First-principles data

schuetteite (Hg₃O₂(SO₄)) (space group P3₁21, #152) by r2SCAN+rVV10 → energy above the ground-state hull 0.0 meV per atom, cohesion energy 3.17 eV per atom, mass per unit volume 8.42 g/cm3, SOC-corrected formation energy -0.922 eV per atom [measured: density = 8.18 g/cm³ (schuetteite, synthetic, specific gravity), formation enthalpy = -932.4 kJ/mol (schuetteite, 298.15 K)]
KP15 (space group P-1) by r2SCAN+rVV10 → CBM effective mass 1.00 m_e
Ba₅ZrN₄F₂ (space group Amm2, #38) by r²SCAN → CBM effective mass 0.65 m_e
HfNbCAs (space group P-3m1, #164) by r²SCAN → main component V_zz of the EFG tensor at Hf 1.67 ×10²¹ V/m², EFG asymmetry (Hf) 0.00, unsigned quadrupole coupling constant (QCC) of Hf 136 MHz, Hf NQR frequency ν_NQR (highest line) 29.2 MHz, main component V_zz of the EFG tensor at Nb -0.59 ×10²¹ V/m², EFG asymmetry (Nb) 0.00
C₆H₁₁BrO₂ (space group P2₁/c, #14) by HSE → calculated electronic band gap 6.49 eV
BiCoPdO₆ (space group P-31c, #163) by r2SCAN+U → n(Bi 6s) per atom summed over filled states 1.2, E_F-referenced center of mass of the occupied Bi 6s partial DOS -9.40 eV, n(Bi 6p) per atom summed over filled states 1.1, E_F-referenced center of mass of the occupied Bi 6p partial DOS -4.86 eV, n(Co 3d) per atom summed over filled states 7.1, E_F-referenced center of mass of the occupied Co 3d partial DOS -2.39 eV
Sc₄RuZnGa₂ (space group R-3m, #166) by r²SCAN → CIELAB lightness L* 75, CIELAB a* -3, color parameter b* 2, metric chroma C*_ab 3
MgZn₂Sb₂ (space group P-3m1, #164) by r²SCAN → minimum Zn–Sb interatomic distance 2.70 angstrom, minimum Mg–Sb interatomic distance 3.03 angstrom
FeIr₄ (space group I4/m, #87) by r²SCAN → calculated electronic band gap 0.00 eV
V₅CrFe₂ (space group I4/mmm, #139) by r²SCAN → magnetic moment on the chromium atom 1.60 Bohr magnetons, magnetic moment on the iron atom 2.18 Bohr magnetons
ScCu₅Zn₇ (space group Imm2, #44) by r²SCAN → imaginary part of the interband dielectric function at 3 eV 11, imaginary part of the interband dielectric function at 5 eV 5.9
SrPdSbO6 (space group P312) by r²SCAN → logarithmic derivative of the magnetic moment with respect to volume 0.05, K 92.1 GPa
PdRhSe3 (space group R-3) by r²SCAN → average volume of palladium atoms by Bader partitioning 16.5 Å3, average volume of rhodium atoms by Bader partitioning 15.8 Å3, average volume of selenium atoms by Bader partitioning 22.2 Å3
Ir2PdAl3 (space group P4/mmm) by r²SCAN → free-carrier plasma energy without interband screening 5.32 eV, unscreened plasma energy (minimum over polarisation directions) 4.80 eV, lowest-energy plasmon 20.56 eV, localized surface plasmon resonance quality factor −ε_1/ε_2 at 633 nm 0.39, solar absorptance α_s (opaque) 43 %, T_vis of a 10 nm film 39 %
Dy₃NSe₃ (space group Pnma, #62) by r²SCAN → elastic constant C11 107 GPa, elastic constant C12 35.8 GPa, elastic constant C13 44.6 GPa, elastic constant C22 139 GPa, elastic constant C23 45.5 GPa, elastic constant C33 94.4 GPa
TlTiHF₆ (space group P1, #1) by r²SCAN → main component V_zz of the EFG tensor at Tl -3.16 ×10²¹ V/m², EFG asymmetry (Tl) 0.31, main component V_zz of the EFG tensor at Ti -5.25 ×10²¹ V/m², EFG asymmetry (Ti) 0.60, unsigned quadrupole coupling constant (QCC) of Ti 31.3 MHz, Ti NQR frequency ν_NQR (highest line) 6.47 MHz
HfPt₈ (space group I4/mmm, #139) by r²SCAN → average volume of hafnium atoms by Bader partitioning 10.9 Å3, average volume of platinum atoms by Bader partitioning 16.2 Å3
C₄H₄O₄Pb (space group P2₁/c, #14) by r2SCAN shifted to the HSE06 gap + SOC → n(0) 1.82, ε_inf 3.31, RI at 589 nm 1.86, long-wavelength birefringence 0.071, Δn at 589 nm 0.077, V_d 30
ScAlB3 (space group Cmcm) by r²SCAN → elastic constant C11 352 GPa, elastic constant C12 83.4 GPa, elastic constant C13 49.8 GPa, elastic constant C22 494 GPa, elastic constant C23 67.2 GPa, elastic constant C33 472 GPa
CaAl₅ (space group P6/mmm, #191) by r²SCAN → main component V_zz of the EFG tensor at Ca 1.43 ×10²¹ V/m², EFG asymmetry (Ca) 0.00, unsigned quadrupole coupling constant (QCC) of Ca 1.41 MHz, Ca NQR frequency ν_NQR (highest line) 0.303 MHz
Cs₂Au₂GeS₄ (space group Fddd, #70) by r2SCAN+rVV10 → formation enthalpy -0.83 eV per atom
CsBaInF₆ (space group Imma, #74) by r²SCAN → electron effective mass along a 0.59 m_e, m_e* along c 0.66 m_e, electron mass parallel to the b-axis 0.70 m_e
ScPdAuAl (space group F-43m, #216), Mössbauer hyperfine parameters of 197Au by r²SCAN → Au quadrupole splitting 0.00 mm/s
Sc₄Ag₃Au (space group P4/mmm, #123) by r²SCAN → optical dielectric constant (real part, 633 nm) -2.4, Im(ε) at 633 nm 5.9